First-principles data

Hf3TiAl8 in R3m was studied in DFT-PBEsol, where its density of states within about 0.4 eV of the Fermi level equals 0.412 states/eV per atom. Bi substituting for Sb in HfTiSb in P4/nmm (1 in 8) was studied in r²SCAN+SOC, where its density of states within about 0.4 eV of the Fermi level equals 0.586 states/eV per atom. Within DFT-HSE06, CaScS₂ in R3̄m is found to have a density of states within about 0.4 eV of the Fermi level of 0.340 states/eV per atom. A neutral N vacancy (next to 2 Ta) in LaTa₂N₄ in Cmcm (42 atoms/cell) was studied in DFT-HSE06, where its density of states within about 0.4 eV of the Fermi level equals 0.174 states/eV per atom.